Calculated properties

At the r²SCAN level, tantalum on the hafnium site in monoclinic hafnia (net magnetization 0 μB (q = +1), 1 μB (q = 0)) (remark: from an extrapolated curve; such barriers missed their lab check, and real ones can be far lower) shows a ΔEb for electron capture, q = +1 (classical, from potential energy curves along the configuration coordinate) of 0.00 eV and a Marcus activation energy for electron capture by the defect in charge state +1 of 0.00 eV.
According to DD-r2SCAN, osmium on the gallium site in IGZO (InGaZnO₄) in P2/m, #10 (cation-ordered cell, M = 2 μB at charge +1, M = 3 μB at charge 0) (remark: a lower electronic state was found; such barriers missed their lab check, and real ones can be far lower) has a ΔEb for electron capture, q = +1 (classical, from potential energy curves along the configuration coordinate) of 0.04 eV, a Marcus activation energy for electron capture by the defect in charge state +1 of 0.03 eV, a classical thermal barrier for hole capture from the 1D configuration-coordinate model, starting charge state 0 of 1.16 eV and a Marcus-theory energy barrier to hole capture, initial charge 0 of 0.76 eV.
At the HSE level, the silicon self-interstitial in 4H-silicon carbide in P6₃mc, #186 (total spin moment of 0 μB in the +4 charge state and 1 μB in the +3 charge state, with a metastable structure in the +4 charge state) (remark: one charge is never the lowest (negative U); an unsure charge correction; such barriers missed their lab check, and real ones can be far lower) shows a classical thermal barrier for hole capture from the 1D configuration-coordinate model, starting charge state +3 of 0.07 eV and a Marcus-theory energy barrier to hole capture, initial charge +3 of 0.07 eV.
According to HISS, tin on the silicon site in beta-silicon nitride (net magnetization 0 μB (q = 0), 1 μB (q = -1)) (remark: one charge is never the lowest (negative U); such barriers missed their lab check, and real ones can be far lower) has a ΔEb for electron capture, q = 0 (classical, from potential energy curves along the configuration coordinate) of 0.10 eV and a Marcus activation energy for electron capture by the defect in charge state 0 of 0.10 eV.
At the HISS level, chromium on the gallium site in gallium(III) nitride (GaN) (net magnetization 3 μB (q = 0), 4 μB (q = -1)) (remark: from an extrapolated curve; such barriers missed their lab check, and real ones can be far lower) shows a classical thermal barrier for hole capture from the 1D configuration-coordinate model, starting charge state -1 of 1.53 eV.
At the DD-r2SCAN level, interstitial Na in alpha-quartz SiO2 in P3221 (net spin 1 μB at charge 0 and 0 μB at charge -1, in a metastable form at charge -1) (remark: one charge is never the lowest (negative U); one vibration describes it poorly; such barriers missed their lab check, and real ones can be far lower) shows a ΔEb for electron capture, q = 0 (classical, from potential energy curves along the configuration coordinate) of 0.00 eV and a Marcus activation energy for electron capture by the defect in charge state 0 of 0.08 eV.
According to r²SCAN, Ag on Ga's site in β-Ga2O3 in C2/m (on the Ga site with 6 O neighbours at a mean 2.00 Å, net spin 2 μB at charge 0 and 1 μB at charge -1) (remark: from an extrapolated curve; such barriers missed their lab check, and real ones can be far lower) has a ΔEb for electron capture, q = 0 (classical, from potential energy curves along the configuration coordinate) of 0.04 eV.